With HISS, we obtain for a Ga substitutional on Zn (Ga_Zn) in Eu1 Sb2 Zn2 (P-3m1, trigonal) (1 in every 12, with -2% equibiaxial strain parallel to (0001) in the ordered crystal's frame) an electronic DOS in a window of about ±0.4 eV centered on the Fermi energy of 0.124 states/eV per atom, a spin polarisation of the electronic states near the Fermi level of 23.73 %, a total spin moment per cell of 42.35 μB and a largest local magnetic moment (spin contribution) of 6.944 μB.
With r2SCAN meta-GGA, we obtain for a Sc substitutional on Co (Sc_Co) in B2 CoFe (dopant: Sc, 6.25%) an electronic DOS in a window of about ±0.4 eV centered on the Fermi energy of 0.387 states/eV per atom, a spin polarisation of the electronic states near the Fermi level of -27.01 %, a total spin moment per cell of 72.68 μB and a largest local magnetic moment (spin contribution) of 3.076 μB.
With r2SCAN meta-GGA, we obtain for a neutral Cr vacancy defect (Vac_Cr) in C3 Cr1 Ta2 (P-3m1, trigonal) (48-atom supercell) an electronic DOS in a window of about ±0.4 eV centered on the Fermi energy of 0.277 states/eV per atom, a spin polarisation of the electronic states near the Fermi level of 17.12 %, a total spin moment per cell of 15.47 μB and a largest local magnetic moment (spin contribution) of 2.331 μB.
With N12, we obtain for an O substitutional on B (O_B) in TiB (titanium monoboride) (Pnma, orthorhombic) (1 out of 16) an electronic DOS in a window of about ±0.4 eV centered on the Fermi energy of 0.555 states/eV per atom.
With r2SCAN+SOC, we obtain for neutral Al on the W site (Al_W) in Al1 Ti2 W1 (Fm-3m, cubic) (32-atom supercell) an electronic DOS in a window of about ±0.4 eV centered on the Fermi energy of 0.532 states/eV per atom.
Calculations on PdTi (P21/m) with DFT (PBEsol) yield an electronic DOS in a window of about ±0.4 eV centered on the Fermi energy of 1.129 states/eV per atom.
With r2SCAN meta-GGA, we obtain for neutral Nb on the Ta site (Nb_Ta) in Nb1 O6 Sr2 Ta1 (P4/mmm, tetragonal) (40-atom supercell) an electronic DOS in a window of about ±0.4 eV centered on the Fermi energy of 0.251 states/eV per atom.
With HSE06 hybrid DFT, we obtain for Ni2 Si3 (P6_3/mmc, hexagonal) an electronic DOS in a window of about ±0.4 eV centered on the Fermi energy of 0.215 states/eV per atom.
With r2SCAN+SOC, we obtain for a neutral Ta vacancy defect (Vac_Ta) in Ta2 Zr1 (Fd-3m, cubic) (24-atom supercell) an electronic DOS in a window of about ±0.4 eV centered on the Fermi energy of 1.327 states/eV per atom.
Calculations on an Al substitutional on B (Al_B) in AlB2-type niobium diboride (dopant: Al, 6.25%) with r2SCAN meta-GGA yield an electronic DOS in a window of about ±0.4 eV centered on the Fermi energy of 0.314 states/eV per atom.
Calculations on a neutral Ti vacancy defect (Vac_Ti) in Al1 Co5 Nb1 Ti1 (P4/mmm, tetragonal) (32-atom supercell) with GAM yield an electronic DOS in a window of about ±0.4 eV centered on the Fermi energy of 0.745 states/eV per atom, a spin polarisation of the electronic states near the Fermi level of -58.70 %, a total spin moment per cell of 7.135 μB and a largest local magnetic moment (spin contribution) of 1.318 μB.
With HSE06 hybrid DFT, we obtain for an Ir substitutional on Zr (Ir_Zr) (6-fold site) in hexagonal zirconium monoxide (1 out of 27) an electronic DOS in a window of about ±0.4 eV centered on the Fermi energy of 0.106 states/eV per atom.
With DFT (PBEsol), we obtain for Hf1 Nb1 Rh6 (P4/mmm, tetragonal) an electronic DOS in a window of about ±0.4 eV centered on the Fermi energy of 0.745 states/eV per atom.
Calculations on Al2 Mg3 Pt3 (P6_3/mcm, hexagonal) with BEEF-vdW yield an electronic DOS in a window of about ±0.4 eV centered on the Fermi energy of 0.375 states/eV per atom.
With DFT-LDA, we obtain for a neutral Ag vacancy defect (Vac_Ag) (site 1 of 2) in Ag2 Al1 Mn1 S4 (I-4, tetragonal) (32-atom supercell) (remark: doubtful: the average over energy may be far from the value at the Fermi level itself, and can even change the other way) an electronic DOS in a window of about ±0.4 eV centered on the Fermi energy of 0.378 states/eV per atom.
Calculations on Ag4 Al2 Cd1 Te8 Zn1 (C2, monoclinic) with r2SCAN meta-GGA yield an electronic DOS in a window of about ±0.4 eV centered on the Fermi energy of 0.513 states/eV per atom and an alloy formation enthalpy from the I-4 parent compounds Ag2ZnAlTe4 and Ag2CdAlTe4 of 1.494 meV atom⁻¹.
Calculations on neutral As on the Pd site (As_Pd) (12-fold site) in As2 In1 Pd7 Sb2 (C2/m, monoclinic) (48-atom supercell) with HISS yield an electronic DOS in a window of about ±0.4 eV centered on the Fermi energy of 0.259 states/eV per atom.
With DFT (PBEsol), we obtain for Bi substituting for Sb in LaRhNiSnSb (Cmme) (1 in 6) an electronic DOS in a window of about ±0.4 eV centered on the Fermi energy of 0.583 states/eV per atom.
With HSE06 hybrid DFT, we obtain for La3Fe2Sn7 (P2/m) an electronic DOS in a window of about ±0.4 eV centered on the Fermi energy of 0.415 states/eV per atom, a spin polarisation of the electronic states near the Fermi level of -32.96 % and a largest local magnetic moment (spin contribution) of 2.699 μB.
With HSE06 hybrid DFT, we obtain for a Ge substitutional on Al (Ge_Al) in Al1 Rh1 Y4 (F-43m, cubic) (1 out of 4) an electronic DOS in a window of about ±0.4 eV centered on the Fermi energy of 0.623 states/eV per atom.
Calculations on Cd substituting for Al in YPd2Al3 (P6/mmm) (1 in 18) with r2SCAN meta-GGA yield an electronic DOS in a window of about ±0.4 eV centered on the Fermi energy of 0.408 states/eV per atom.
With MS0, we obtain for Ca1 Ge2 Pd4 (P4_2/mnm, tetragonal) an electronic DOS in a window of about ±0.4 eV centered on the Fermi energy of 0.443 states/eV per atom.
With DFT (PBEsol), we obtain for Ag1 Ba1 Mg1 (Pnma, orthorhombic) an electronic DOS in a window of about ±0.4 eV centered on the Fermi energy of 0.683 states/eV per atom, an arithmetic mean of the Voigt and Reuss shear moduli of 9.94 GPa, a Hill Young's modulus E_H of 26.79 GPa, a ν (Hill average) of 0.347, a longitudinal wave speed c_L in a polycrystal of 2.884 km s⁻¹ and a polycrystalline shear wave velocity of 1.394 km s⁻¹.
With DFT (PBEsol), we obtain for Ni1 Ru1 Sc1 Si2 (I-4m2, tetragonal) an electronic DOS in a window of about ±0.4 eV centered on the Fermi energy of 0.475 states/eV per atom.
With DFT (PBEsol), we obtain for neutral W on the Zr site (W_Zr) in C5 Ti3 W1 Zr1 (R3m, rhombohedral) (40-atom supercell) an electronic DOS in a window of about ±0.4 eV centered on the Fermi energy of 0.298 states/eV per atom.
Calculations on Al6 Hf3 Ti4 Zr1 (Imm2, orthorhombic) with DFT (PBEsol) yield an electronic DOS in a window of about ±0.4 eV centered on the Fermi energy of 0.622 states/eV per atom and an alloy formation enthalpy from the P6/mmm parent compounds Hf2Ti2Al3 and Zr2Ti2Al3 of 0.213 meV atom⁻¹.
Calculations on Cu1 Zn15 (P-6m2, hexagonal) with DFT (PBEsol) (remark: doubtful) yield an electronic DOS in a window of about ±0.4 eV centered on the Fermi energy of 0.180 states/eV per atom.
Calculations on a Cl substitutional on N (Cl_N) (site 1 of 5) in Mo1 N5 Ta1 W3 (P3m1, trigonal) (1 out of 20) with r2SCAN meta-GGA yield an electronic DOS in a window of about ±0.4 eV centered on the Fermi energy of 0.427 states/eV per atom.
Calculations on neutral Nb on the Ti site (Nb_Ti) in Nb1 Ta5 Ti2 (I4/mmm, tetragonal) (32-atom supercell) with DFT (PBEsol) yield an electronic DOS in a window of about ±0.4 eV centered on the Fermi energy of 1.447 states/eV per atom.
With HSE06 hybrid DFT, we obtain for Zr4PdPt3In8 (I4/mmm) an electronic DOS in a window of about ±0.4 eV centered on the Fermi energy of 0.352 states/eV per atom.
With DFT (PBEsol), we obtain for Co1 Ir1 Rh2 Ti2 (P2/c, monoclinic) an electronic DOS in a window of about ±0.4 eV centered on the Fermi energy of 0.826 states/eV per atom and an alloy formation enthalpy from the P2/c parent compounds TiIrRh and TiCoRh of -10.79 meV atom⁻¹.
Calculations on In substituting for Sc in ScS (P63/mmc) (1 in 16) with HSE06 hybrid DFT yield an electronic DOS in a window of about ±0.4 eV centered on the Fermi energy of 0.298 states/eV per atom.